Task: estimate the r2SCAN+rVV10 result for Zn2AlTe4 (space group P-42m).
Answer: normalized first moment of the occupied Te 5p projected density of states about EF -2.13 eV

Task: estimate the DFT (r2SCAN) result for Tl2Mo9S11 (space group R-3).
Answer: normalized first moment of the occupied S 3p projected density of states about EF -3.72 eV

Q: What does DFT (r2SCAN) give for HfTiInC (space group P6_3mc)?
A: The normalized first moment of the occupied In 5p projected density of states about EF is -2.67 eV, the C 2p PDOS per atom integrated over occupied states is 3.3 and the normalized first moment of the occupied C 2p projected density of states about EF is -3.53 eV.

Q: What does r2SCAN+rVV10 give for TaW2Se4S2 (space group R3m)?
A: The normalized first moment of the occupied S 3p projected density of states about EF is -3.37 eV.

Q: What does DFT (r2SCAN) give for Sc2Zr4Ga3C3 (space group C2/c)?
A: The normalized first moment of the occupied Ga 4p projected density of states about EF is -2.04 eV, the C 2p PDOS per atom integrated over occupied states is 3.3 and the normalized first moment of the occupied C 2p projected density of states about EF is -2.83 eV.

Task: estimate the r2SCAN+rVV10 result for In4SbTe3 (space group I4/mmm).
Answer: normalized first moment of the occupied Sb 5p projected density of states about EF -2.71 eV, Te 5s PDOS per atom integrated over occupied states 1.7, normalized first moment of the occupied Te 5s projected density of states about EF -11.63 eV, Te 5p PDOS per atom integrated over occupied states 4.3 and normalized first moment of the occupied Te 5p projected density of states about EF -3.29 eV

Q: What does r2SCAN+rVV10 give for Y4BiTe2Se (space group P2/m)?
A: The normalized first moment of the occupied Te 5s projected density of states about EF is -12.75 eV, the Te 5p PDOS per atom integrated over occupied states is 4.6, the normalized first moment of the occupied Te 5p projected density of states about EF is -4.40 eV, the Se 4p PDOS per atom integrated over occupied states is 4.6 and the normalized first moment of the occupied Se 4p projected density of states about EF is -5.28 eV.

Q: What does r2SCAN+rVV10 give for Cs2SnAs (space group Pbcm)?
A: The normalized first moment of the occupied As 4s projected density of states about EF is -10.64 eV, the As 4p PDOS per atom integrated over occupied states is 4.2 and the normalized first moment of the occupied As 4p projected density of states about EF is -2.40 eV.